At the BEEF-vdW level, the W-Ag compound W5Ag [Cmmm] ((001)-plane biaxial strain: -2%) shows a volume per atom of 16.2 A^3/atom.
At the rVV10 level, S2Se2SnTi [P1] (remark: doubtful: it relaxed to a cell whose proportions differ from the given one's by over 8%) shows a density of electronic states g(E) within roughly 0.4 eV on either side of the Fermi level of 0.304 states/eV per atom.
At the r²SCAN+rVV10 level, CaInLiS3 (calcium indium lithium sulfide) [C2/m] shows a volume per atom of 19.9 A^3/atom.
According to DFT (PBEsol), GeHfO4 [P2_1/c] has a transverse wave speed cT in a polycrystalline solid of 3.715 km s⁻¹ and a ΘD (elastic) of 556.1 K.
According to WC, Ti4AlN2S [P-6m2] has a volume per atom of 12.5 A^3/atom.
At the revTPSS level, the Y-Au-Ag-Al compound YAuAgAl [F-43m] (keeping the YAuAgIn lattice) shows a density of electronic states g(E) within roughly 0.2 eV on either side of the Fermi level of 0.402 states/eV per atom and a ⟨vF⟩ of 6.832 10⁵ m/s.
At the MACE-MPA-0 (machine-learned potential) level, MgLuAlO4 (magnesium lutetium aluminum oxide) [Imma] (remark: without LO-TO splitting) shows a maximum zone-center phonon frequency (no LO-TO splitting) of 648 1/cm.
According to PBEsol+DMFT, CsCl-type RuZr has a maximum dynamically screened moment of a d shell in the paramagnetic state of 0.000 Bohr magnetons, an instantaneous d-shell moment (maximum over sites) of 1.470 Bohr magnetons and a quasiparticle mass enhancement 1/Z of 1.066.
At the HSE06 hybrid DFT level, the Zr-Ru compound Zr5Ru3 [P4/mmm] (ε_[110] = -1.5%, uniaxial) shows a calculated Eg of 0.00 eV.
According to r2SCAN meta-GGA, Hg2Mg2S3Se [Pmm2] (remark: without LO-TO splitting) has a maximum zone-center phonon frequency (no LO-TO splitting) of 360 1/cm.
At the SCAN level, the Hf-Au-Al compound HfAuAl [F-43m] shows an orientationally averaged effective hole mass (harmonic average) of 1.015 m₀.
At the MS2 level, NbW2Si6 (niobium tungsten silicide) [C222] shows a density of electronic states g(E) within roughly 0.2 eV on either side of the Fermi level of 0.242 states/eV per atom.
According to r²SCAN+D3(BJ)-ATM, ClF3K2Pd [Amm2] has a formation energy per atom of -2.22 eV atom⁻¹.
At the HSEsol level, Mg5CdPt4Au2 [I4/mmm] shows a calculated Eg of 0.00 eV.
At the HSE06 hybrid DFT level, c-boron nitride (ε_[001] = -1.2%, uniaxial) shows a calculated Eg of 5.54 eV. As measured, unstrained BN (zincblende, F-43m) has a band gap of 6.4 eV (300 K).
At the r²SCAN+SOC level, CN5Nb6 [Amm2] shows a formation energy per atom of -1.20 eV atom⁻¹.
At the HISS level, ZrTiV2O8 (zirconium titanium vanadium oxide) [P1] shows a net magnetization of 0.17 μB/atom.
At the Stillinger-Weber (force field) level, CdS3Te2Zn4 [R3m] (at p = 1 GPa) (remark: without LO-TO splitting) shows a maximum zone-center phonon frequency (no LO-TO splitting) of 445 1/cm.
According to HSE06 hybrid DFT, the Zr-In-Ga compound Zr4InGa [I422] (remark: doubtful: it includes the strain energy of another functional's geometry) has a formation energy per atom of -0.35 eV atom⁻¹.
At the r2SCAN meta-GGA level, Li3RhO4 [Cmmm] (remark: not the ground state; without LO-TO splitting) shows a maximum zone-center phonon frequency (no LO-TO splitting) of 668 1/cm.
At the DFT (PBEsol) level, BaCu2InS4 (barium copper indium sulfide) [I-42m] shows a formation energy per atom of -0.80 eV atom⁻¹.
At the DFT (PBEsol) level, Al3P3S3Tl2 [Pm] shows an electron effective mass m* of 0.20 m₀.
According to mBEEF, isoferroplatinum (FePt3) (ε_[110] = +1.5%, uniaxial) (remark: not the ground state) has a density of electronic states g(E) within roughly 0.2 eV on either side of the Fermi level of 0.838 states/eV per atom, a ⟨vF⟩ of 4.082 10⁵ m/s, an electron spin polarization in an energy window around EF of -21.42 %, a max. atomic spin moment ms of 3.497 Bohr magnetons, an E_strained − E_unstrained of 2.346 meV atom⁻¹ and a uniaxial stress (tension positive) of 3.396 GPa. In the lab, unstrained FePt3 (Cu3Au type, Pm-3m) shows an ordered moment of 3.3 μB (for Fe, atomically ordered, neutron diffraction).
At the HSE06 hybrid DFT level, Fe3PbGe2 (iron lead germanide) [P-6m2] shows a calculated Eg of 0.00 eV.